DFT results

[rev-vdW-DF2] pristine Al(111), ordered monolayer of the phosphonic acid C12H24F3O3P (R-PO(OH)2 → RPO3H* + ½ H2, R = 12,12,12-trifluorododecyl), Γ = 4.15 molecules nm⁻², 2/cell: gauche defect count of the molecular tails = 0 per cell, average number of bonds to the surface = 2 per molecule, average O–Al bond length (molecule–surface) = 1.95 angstrom
[rev-vdW-DF2] bare Re(0001), ordered monolayer of the thiol C8H18S (R-SH → RS* + ½ H2, R = octyl), 3.81 molecules per nm², 1 per cell: gauche defect count of the molecular tails = 0 per cell, average number of bonds to the surface = 3 per molecule, average S–Re bond length (molecule–surface) = 2.63 angstrom
[rev-vdW-DF2] bare w-ZnO(10-10), ordered monolayer of the phosphonic acid C11H25O3P (R-PO(OH)2 → RPO3H* + H*, R = undecyl, H* on a surface anion), Γ = 2.98 molecules nm⁻², 1/cell: gauche defect count of the molecular tails = 0 per cell, average number of bonds to the surface = 2 per molecule, average O–Zn bond length (molecule–surface) = 1.96 angstrom
[rev-vdW-DF2] pristine Cu(110), ordered monolayer of the carboxylic acid C11H5F17O2 (R-COOH → RCOO* + ½ H2, R = 1H,1H,2H,2H-perfluorodecyl), Γ = 3.19 molecules nm⁻², 2/cell: gauche defect count of the molecular tails = 0 per cell, average number of bonds to the surface = 2.5 per molecule, average O–Cu bond length (molecule–surface) = 2.01 angstrom